DFT results

| Crystal | Symmetry | Theory | Energy above hull (E_hull) [meV atom⁻¹] | Energy of cohesion [eV per atom] | ρ [g/cm3] |
|---|---|---|---|---|---|
| In2CaF8 | C2/m | r2SCAN meta-GGA | 33 | 4.43 | 4.39 |